Simulation summary

Within r²SCAN, RhPt2Sn [P4/mmm] (+2.4% uniaxial strain along [110]) is found to have a near-Fermi-level density of states (DOS, window half-width ≈ 0.2 eV) of 0.629 states/eV per atom, a mean magnitude of the group velocity on the Fermi surface of 2.962 10⁵ m/s, an elastic strain energy of 6.983 meV per atom and a uniaxial stress (tension positive) of 5.294 GPa.
Within WC, MoNbNiTa [F-43m] is found to have a near-Fermi-level density of states (DOS, window half-width ≈ 0.2 eV) of 1.130 states/eV per atom and a mean magnitude of the group velocity on the Fermi surface of 3.142 10⁵ m/s.
Within GFN1-xTB (tight binding), Si5C [Imm2] (at 6 GPa) is found to have a near-Fermi-level density of states (DOS, window half-width ≈ 0.2 eV) of 0.050 states/eV per atom.
Within TM, AgIr2La2 [Immm] is found to have a near-Fermi-level density of states (DOS, window half-width ≈ 0.2 eV) of 0.668 states/eV per atom.
Within HSE, Ga2PtRuTi2 [P-6m2] is found to have a near-Fermi-level density of states (DOS, window half-width ≈ 0.2 eV) of 0.463 states/eV per atom.
Nb2PdSi2 [Immm] was studied in r²SCAN+rVV10, where its near-Fermi-level density of states (DOS, window half-width ≈ 0.2 eV) equals 0.304 states/eV per atom.
Within r²SCAN+rVV10, HfMoNi6 [P-6m2] is found to have a near-Fermi-level density of states (DOS, window half-width ≈ 0.2 eV) of 0.678 states/eV per atom.
Within r²SCAN+D3(BJ)+SOC, CCd2Sc2 [R-3m] is found to have a near-Fermi-level density of states (DOS, window half-width ≈ 0.2 eV) of 0.533 states/eV per atom.
Within optB88-vdW, Cu3Au-type MnNi3 (-1% uniaxial strain along [110]) is found to have a near-Fermi-level density of states (DOS, window half-width ≈ 0.2 eV) of 1.096 states/eV per atom, a mean magnitude of the group velocity on the Fermi surface of 2.439 10⁵ m/s, a spin polarization near the Fermi level of 5.49 %, a highest spin moment of any atom of 3.157 μ_B, an elastic strain energy of 0.862 meV per atom and a uniaxial stress (tension positive) of -2.511 GPa. Experimentally, unstrained MnNi3 (Pm-3m) has an ordered moment of 3.2 μB (for Mn, ordered alloy).
AgGaZr6 [Pm-3] was studied in r²SCAN, where its near-Fermi-level density of states (DOS, window half-width ≈ 0.2 eV) equals 0.919 states/eV per atom.
In5RuY [P4/mmm] was studied in GGA-PBEsol, where its near-Fermi-level density of states (DOS, window half-width ≈ 0.2 eV) equals 0.392 states/eV per atom, its Voigt–Reuss–Hill shear modulus equals 41.80 GPa, its Young's modulus (Voigt–Reuss–Hill average) equals 107.2 GPa, its single-crystal elastic constant C11 equals 142.9 GPa, its single-crystal elastic constant C12 equals 40.36 GPa and its single-crystal elastic constant C13 equals 61.35 GPa.
Within mBEEF, AgSe2Tl [R-3m] is found to have a near-Fermi-level density of states (DOS, window half-width ≈ 0.2 eV) of 0.630 states/eV per atom and a mean magnitude of the group velocity on the Fermi surface of 4.908 10⁵ m/s.
Within HSE06+D3(BJ), HfNbS4 [P-6m2] is found to have a near-Fermi-level density of states (DOS, window half-width ≈ 0.2 eV) of 0.426 states/eV per atom.
Within WC, CaGaPtY [Amm2] is found to have a near-Fermi-level density of states (DOS, window half-width ≈ 0.2 eV) of 0.823 states/eV per atom and a mean magnitude of the group velocity on the Fermi surface of 3.146 10⁵ m/s.
Within SG4, Ta2Co3Cu [R-3m] (+6.75% shear strain between [0001] and [1-100]) is found to have a near-Fermi-level density of states (DOS, window half-width ≈ 0.2 eV) of 1.058 states/eV per atom, an elastic strain energy of 18.75 meV per atom and a shear stress τ of 7.313 GPa.
Within SOGGA11, PdAuCu [I4mm] (on the lattice of PdAuAg) is found to have a near-Fermi-level density of states (DOS, window half-width ≈ 0.2 eV) of 0.475 states/eV per atom and a mean magnitude of the group velocity on the Fermi surface of 6.813 10⁵ m/s.